Computed values

[PET-OMat-S (machine-learned potential)] trigonal Nb2TiSiC4 in P3m1, +4.5% shear strain between [1-100] and [0001] (remark: without LO-TO splitting): highest phonon wavenumber at q = 0 (without LO–TO splitting) = 697 cm^-1
[MACE-MPA-0 (machine-learned potential)] cubic MnNi3S4 in P-43m (remark: without LO-TO splitting): highest phonon wavenumber at q = 0 (without LO–TO splitting) = 394 cm^-1
[PET-MAD-S 1.6 (machine-learned potential)] trigonal Cd3Mg3Se5Te in P3m1 (remark: without LO-TO splitting): highest phonon wavenumber at q = 0 (without LO–TO splitting) = 323 cm^-1
[PET-OMat-S (machine-learned potential)] Ta5Rh in Cmmm (remark: without LO-TO splitting): highest phonon wavenumber at q = 0 (without LO–TO splitting) = 182 cm^-1
[HISS] ZrIrNiSi2 in I-4m2 (remark: without LO-TO splitting): highest phonon wavenumber at q = 0 (without LO–TO splitting) = 567 cm^-1
[PET-MAD-S 1.6 (machine-learned potential)] orthorhombic Al4P2AsSb in Pmm2 (remark: without LO-TO splitting): highest phonon wavenumber at q = 0 (without LO–TO splitting) = 400 cm^-1
[r²SCAN] Rh5Cd in P4/mmm (remark: without LO-TO splitting): highest phonon wavenumber at q = 0 (without LO–TO splitting) = 232 cm^-1
[GGA-PBEsol] MgCd3S3Se in P3m1 (remark: without LO-TO splitting): highest phonon wavenumber at q = 0 (without LO–TO splitting) = 315 cm^-1
[CHGNet 0.3.0 (machine-learned potential)] tetragonal Fe5NiGa2 in I4/mmm, -1% biaxial strain in the (100) plane (remark: without LO-TO splitting): highest phonon wavenumber at q = 0 (without LO–TO splitting) = 216 cm^-1
[PET-OMat-S (machine-learned potential)] ScCuMnGe2 in I-4m2, on the lattice of YCuMnGe2 (remark: without LO-TO splitting): highest phonon wavenumber at q = 0 (without LO–TO splitting) = 256 cm^-1
[EAM (force field)] rhombohedral Ti3Mg2 in R-3m, -2.4% biaxial strain in the (0001) plane (remark: without LO-TO splitting): highest phonon wavenumber at q = 0 (without LO–TO splitting) = 352 cm^-1
[GGA-PBEsol] orthorhombic Ag2ZnGeS2Te2 in Fmm2, on the lattice of Ag2ZnSnS2Te2 (remark: without LO-TO splitting): highest phonon wavenumber at q = 0 (without LO–TO splitting) = 279 cm^-1
[PET-OMAD-S (machine-learned potential)] TaSi3C4 in R3m (remark: without LO-TO splitting): highest phonon wavenumber at q = 0 (without LO–TO splitting) = 832 cm^-1
[HSE06] tetragonal BaNi2P2 in I4/mmm, at 1.5 GPa (remark: doubtful: it relaxed to a cell whose proportions differ from the given one's by over 8%; without LO-TO splitting): highest phonon wavenumber at q = 0 (without LO–TO splitting) = 343 cm^-1
[r²SCAN] rhombohedral CaLa2CrO6 in R-3 (remark: doubtful: the run may have ended in a false, metastable or unconverged electronic or spin state; without LO-TO splitting): highest phonon wavenumber at q = 0 (without LO–TO splitting) = 690 cm^-1
[HSE06] cubic NiRhAl2 in Fm-3m (remark: without LO-TO splitting): highest phonon wavenumber at q = 0 (without LO–TO splitting) = 334 cm^-1